Computed values

| formula | symmetry | system | theory | result |
|---|---|---|---|---|
| Pd<sub>2</sub>AuSe<sub>3</sub> | P-3m1 | point defect Bi<sub>Au</sub>, 1 in 6 | GGA-PBEsol | density of states within about 0.4 eV of the Fermi energy 0.287 states/eV per atom |
| Au<sub>5</sub>CuBi<sub>4</sub> | - | slab cut parallel to the (110) plane, about 12 Å thick, with As for the outermost Bi | GGA-PBEsol | ⟨d<sub>NN</sub>⟩ 2.620 angstrom; height difference Δz between the highest and lowest atoms 9.891 angstrom; substituent–host nearest-neighbor distance in the film 2.494 angstrom |
| stannite Cu<sub>2</sub>ZnSnS<sub>4</sub> | - | point defect Ta<sub>Zn</sub>, 1 in 4 | PET-OMAD-S (machine-learned potential) | ΔE<sub>sub</sub> 0.9 eV |
| TaMoS2Se2 | Pmc21 | neutral Ta-on-Mo antisite, 24-atom cell | r2SCAN+D3(BJ) | average outward displacement of the defect's nearest neighbors 0.028 angstrom; maximum host-atom displacement 0.042 angstrom |